First-principles data

| crystal | case | theory | remark | newly formed Si-C bond length in the product [Å] |
|---|---|---|---|---|
| 4H-SiC(0001) with 1 ML of H (one atop each surface Si) | reaction Si-H* + Hf(MeCp)2Me(OMe) → Si-Me* + HfH(MeCp)2(OMe) (Hf(MeCp)2Me(OMe) = methoxo(methyl)bis(methylcyclopentadienyl)hafnium), lateral cell area: 0.98 nm² | r2SCAN+rVV10 | on the hexagonally stacked one of this polytype's two terraces | 1.87 |